Simulation summary

DFT (PBEsol) gives ordered Hf0.5Ti0.5IrSi2 (space group Pm) (+2% biaxial strain in the (001) plane, other dimensions held) a DOS near E_F (about ±0.2 eV) of 0.559 states/eV per atom, a strain energy of 14.50 meV per atom and a half-trace of the in-plane stress tensor (compression negative) of 7.583 GPa. DFT (PBE) gives PtTiSi2 (space group Pmmm) (-3.6% uniaxial strain along [010]) a theoretical band-gap energy of 0.0 eV.